Computed values

The neutral v_Al defect (site 2 of 3) in ordered Ga0.5Al1.5O3 (R3) (periodic cell with 40 atoms) was studied in DFT (PBE), where its mean radial displacement of the defect's first coordination shell (positive outward) equals 0.189 Å and its maximum change in position of a host atom equals 0.252 Å.
Within r²SCAN+D3(BJ), a neutral S vacancy (site 2 of 3) in HfSnS3Se (P3m1) (24-atom cell) is found to have a mean radial displacement of the defect's first coordination shell (positive outward) of 0.069 Å and a maximum change in position of a host atom of 0.069 Å.
The neutral v_Zn defect in ZnAl2O4 spinel (periodic cell with 28 atoms) was studied in DFT (PBE), where its mean radial displacement of the defect's first coordination shell (positive outward) equals 0.095 Å and its maximum change in position of a host atom equals 0.100 Å.
Within DFT (PBEsol), the neutral v_O defect (4-fold site) in A-type Y2O3 (P-3m1) (periodic cell with 30 atoms) is found to have a mean radial displacement of the defect's first coordination shell (positive outward) of 0.006 Å and a maximum change in position of a host atom of 0.058 Å.
Within DFT (PBEsol), a neutral Nb vacancy in Li2TaNbO6 (R3) (40-atom cell) is found to have a mean radial displacement of the defect's first coordination shell (positive outward) of 0.277 Å and a maximum change in position of a host atom of 0.667 Å.
The neutral v_Al defect in LaYAl2O6 (R32) (periodic cell with 40 atoms) was studied in DFT (PBE), where its mean radial displacement of the defect's first coordination shell (positive outward) equals 0.144 Å and its maximum change in position of a host atom equals 0.608 Å.
The neutral Al_Si defect in AlNbCSi (R3m) (periodic cell with 28 atoms) was studied in DFT (PBEsol), where its mean radial displacement of the defect's first coordination shell (positive outward) equals -0.009 Å and its maximum change in position of a host atom equals 0.066 Å.
The neutral v_Ge defect (site 1 of 9) in ordered Ge0.9Si0.1 (R3m) (periodic cell with 30 atoms) was studied in DFT (PBEsol), where its mean radial displacement of the defect's first coordination shell (positive outward) equals -0.373 Å and its maximum change in position of a host atom equals 0.432 Å.
The neutral v_N defect in ordered Hf0.5Zr0.5N (P-6m2) (periodic cell with 36 atoms) was studied in DFT (PBE), where its mean radial displacement of the defect's first coordination shell (positive outward) equals 0.034 Å and its maximum change in position of a host atom equals 0.092 Å.
A neutral Bi-on-Te antisite (site 1 of 3) in Bi4S3Te3 (Cm) (30-atom cell) was studied in PBE+D3(BJ), where its mean radial displacement of the defect's first coordination shell (positive outward) equals -0.060 Å and its maximum change in position of a host atom equals 0.118 Å.
The neutral v_Ge defect (site 1 of 5) in ordered Ge0.625Si0.375 (Cm) (periodic cell with 32 atoms) was studied in r2SCAN meta-GGA, where its mean radial displacement of the defect's first coordination shell (positive outward) equals -0.030 Å and its maximum change in position of a host atom equals 0.351 Å.
A neutral Si-on-Ge antisite in WGeSi (I4mm) (27-atom cell) was studied in DFT (PBEsol), where its mean radial displacement of the defect's first coordination shell (positive outward) equals -0.024 Å and its maximum change in position of a host atom equals 0.031 Å.